compound & space group & case & theory & density of electronic states g(E) within roughly 0.4 eV on either side of the Fermi level [states/eV per atom] & near-E$_F$ spin polarization [%] & cell spin magnetic moment [μ_B] & largest local spin magnetic moment μ$_{spin}$ [μ_B] \\
\hline
CoPtNi2 & P4/mmm & Fe substituting for Ni, 6.25% Fe & PBEsol & 1.294 & -58.93 & 30.94 & 2.784 \\